formula, space group, system, method, remark, result
tetragonal Ti2CO2, "I4/mmm, no. 139", -, rVV10, -, E_form -1.28 eV atom⁻¹
hexagonal LaYRu6Sn4, "P6/mmm, no. 191", -, r2SCAN, -, net magnetic moment μ 0.26 Bohr magnetons per atom
rhombohedral ScTlSeTe, "R3m, no. 160", -, PBE, -, density ρ 6.466 g/cm3; nearest-neighbor distance averaged over all atoms 2.956 angstrom; cell length a 4.120 angstrom; c 23.90 angstrom; average distance from the Sc site to its 6 nearest neighbors 2.854 angstrom
trigonal Zn6SeTe5, "P3m1, no. 156", +1% uniaxial strain along [1-100], HSE06@PBE, -, calculated bandgap 1.50 eV
cubic HfPtSi, "F-43m, no. 216", -1% biaxial strain in the (110) plane, PBE, -, calculated bandgap 1.21 eV
PbSnNb2O6, P4/mmm, -, MACE-MPA-0 (machine-learned potential), -, K0 185 GPa
Hf5NbCN5, P3m1, -, PBE, -, E_form -1.51 eV atom⁻¹
orthorhombic TiWAl4, "Amm2, no. 38", -1% uniaxial strain along [001], RPBE, -, "near-Fermi-level density of states (DOS, window half-width ≈ 0.2 eV) 0.585 states/eV per atom"
rhombohedral Ta2MoCo9, "R-3m, no. 166", -1.6% uniaxial strain along [0001], EAM (force field), -, atomic volume 12.1 A^3/atom
InSbTe3, -, "two-dimensional structure, +0.8% biaxial strain in its plane", PBEsol, doubtful, CBM depth below vacuum 4.97 eV
Zr7P4O8, P-1, +1.5% uniaxial strain along [010], SevenNet-0 (machine-learned potential), -, atomic volume 16.6 A^3/atom
orthorhombic SnSiGe2, "Pmm2, no. 25", -, GFN1-xTB (tight binding), -, lowest Γ-point phonon frequency excluding acoustic modes (imaginary reported as negative) 43.84 cm⁻¹
trigonal TiMoC, "P3m1, no. 156", +0.5% uniaxial strain along [0001], PBEsol, -, cell length a 2.984 angstrom; c 4.801 angstrom; density ρ 6.988 g/cm3; nearest-neighbor distance averaged over all atoms 2.102 angstrom; minimum distance from Ti to its nearest neighbors 2.098 angstrom; first-shell Ti bond distance (max.) 2.098 angstrom
Rb5Sr2Bi3, I4/mmm, -, HSE06, -, calculated bandgap 0.30 eV
cubic KEuHfWO6, "F-43m, no. 216", -, PBE+U, -, net magnetic moment μ 0.70 Bohr magnetons per atom
trigonal In2AsSb, "P3m1, no. 156", -, PBE, -, density ρ 5.358 g/cm3; nearest-neighbor distance averaged over all atoms 2.734 angstrom; cell length a 4.525 angstrom; c 7.450 angstrom; average distance from the In site to its 4 nearest neighbors 2.780 angstrom